Computed values

compound	case	functional	remark	result
bare Ir(111)	Si atom (in a molecule with no bond to the surface; bonded to 3 H and N) of intact adsorbed SiH3(NiPr2), coverage 0.98 per nm²	r²SCAN ΔSCF on r²SCAN+rVV10 geometries	not checked against measurements; at best metastable, as a reacted form is lower	initial-state part of the Si 2p3/2 shift (relative to Si bonded to 3 H and N in gaseous SiH3(NiPr2), after adding the adsorbate-free surface's work function) 0.72 eV
bare hexagonal La2O3(0001)	Si atom (in Cl2HSi; bonded to H and 2 Cl, and to O of the surface) of reacted SiHCl3 (split into Cl2HSi (on La and O) and Cl (on La)), coverage 0.83 per nm²	r²SCAN ΔSCF on r²SCAN+rVV10 geometries	not checked against measurements; other products may be lower	initial-state contribution to the Si 2p3/2 core-level shift relative to Si bonded to H and 3 Cl in gaseous SiHCl3 -1.18 eV